{"compound": "Pd5PtBi2", "space_group": "Pbam", "method": "DFT (r2SCAN)", "absorptive part ε2 of the interband dielectric function averaged from 800 to 2500 nm": 21}
{"compound": "tetragonal CuMgPd2", "space_group": "No. 139", "method": "DFT (r2SCAN)", "absorptive part ε2 of the interband dielectric function averaged from 800 to 2500 nm": 34}
{"compound": "hexagonal InNdZn", "space_group": "No. 194", "method": "DFT (r2SCAN)", "absorptive part ε2 of the interband dielectric function averaged from 800 to 2500 nm": 28}
{"compound": "rhombohedral AgCuPd2", "space_group": "No. 166", "method": "DFT (r2SCAN)", "absorptive part ε2 of the interband dielectric function averaged from 800 to 2500 nm": 26}
{"compound": "tetragonal La2SnY", "space_group": "No. 123", "method": "DFT (r2SCAN)", "absorptive part ε2 of the interband dielectric function averaged from 800 to 2500 nm": 40}
{"compound": "tetragonal AgPd3S4", "space_group": "No. 84", "method": "DFT (r2SCAN)", "absorptive part ε2 of the interband dielectric function averaged from 800 to 2500 nm": 12}
{"compound": "tetragonal BCLuNi", "space_group": "No. 129", "method": "DFT (r2SCAN)", "absorptive part ε2 of the interband dielectric function averaged from 800 to 2500 nm": 21}
{"compound": "tetragonal GePdRhTi", "space_group": "No. 119", "method": "DFT (r2SCAN)", "absorptive part ε2 of the interband dielectric function averaged from 800 to 2500 nm": 30}
{"compound": "orthorhombic MgSi", "space_group": "No. 63", "method": "DFT (r2SCAN)", "absorptive part ε2 of the interband dielectric function averaged from 800 to 2500 nm": 15}
{"compound": "YNiGa3", "space_group": "I-4m2", "method": "DFT (r2SCAN)", "absorptive part ε2 of the interband dielectric function averaged from 800 to 2500 nm": 25}
{"compound": "monoclinic P6Sc5Ti", "space_group": "No. 12", "method": "DFT (r2SCAN)", "absorptive part ε2 of the interband dielectric function averaged from 800 to 2500 nm": 10}
{"compound": "Pt9Ga2Sb", "space_group": "P4/mmm", "method": "DFT (r2SCAN)", "absorptive part ε2 of the interband dielectric function averaged from 800 to 2500 nm": 23}
{"compound": "monoclinic As2LaNi3", "space_group": "No. 12", "method": "DFT (r2SCAN)", "absorptive part ε2 of the interband dielectric function averaged from 800 to 2500 nm": 32}
{"compound": "Sc3Cu2In", "space_group": "P4/mmm", "method": "DFT (r2SCAN)", "absorptive part ε2 of the interband dielectric function averaged from 800 to 2500 nm": 16}
{"compound": "hexagonal AlB6Ta2", "space_group": "No. 191", "method": "DFT (r2SCAN)", "absorptive part ε2 of the interband dielectric function averaged from 800 to 2500 nm": 31}
{"compound": "tetragonal CaCu4In8", "space_group": "No. 139", "method": "DFT (r2SCAN)", "absorptive part ε2 of the interband dielectric function averaged from 800 to 2500 nm": 75}
{"compound": "tetragonal Pd9ScTe2", "space_group": "No. 123", "method": "DFT (r2SCAN)", "absorptive part ε2 of the interband dielectric function averaged from 800 to 2500 nm": 36}
{"compound": "rhombohedral NiPt3", "space_group": "No. 166", "method": "DFT (r2SCAN)", "absorptive part ε2 of the interband dielectric function averaged from 800 to 2500 nm": 59}
{"compound": "Sc3NiZn2", "space_group": "P4/mmm", "method": "DFT (r2SCAN)", "absorptive part ε2 of the interband dielectric function averaged from 800 to 2500 nm": 17}
{"compound": "orthorhombic Ag5Au2In", "space_group": "No. 55", "method": "DFT (r2SCAN)", "absorptive part ε2 of the interband dielectric function averaged from 800 to 2500 nm": 29}
{"compound": "tetragonal NbSnV2", "space_group": "No. 123", "method": "DFT (r2SCAN)", "absorptive part ε2 of the interband dielectric function averaged from 800 to 2500 nm": 31}
{"compound": "tetragonal AgNi4Pd5", "space_group": "No. 123", "method": "DFT (r2SCAN)", "absorptive part ε2 of the interband dielectric function averaged from 800 to 2500 nm": 38}
{"compound": "orthorhombic Pd4Sb", "space_group": "No. 65", "method": "DFT (r2SCAN)", "absorptive part ε2 of the interband dielectric function averaged from 800 to 2500 nm": 31}
{"compound": "monoclinic As4Au", "space_group": "No. 14", "method": "DFT (r2SCAN)", "absorptive part ε2 of the interband dielectric function averaged from 800 to 2500 nm": 16}